Calculated properties

With HSE06 hybrid DFT, we obtain for an O atom (bonded to 3 Hf at 2.06 to 2.12 Å; 1.5 Å from the defect's centre; 5.9 Å into the amorphous HfO2 from the other interface) at interstitial H (charge +1; 4.7 Å into the amorphous HfO2 from the interface) in a stack of a-HfO2 on a-Al2O3 (remark: one small model of the interface) an O IAO charge (ground state) of -0.78 e.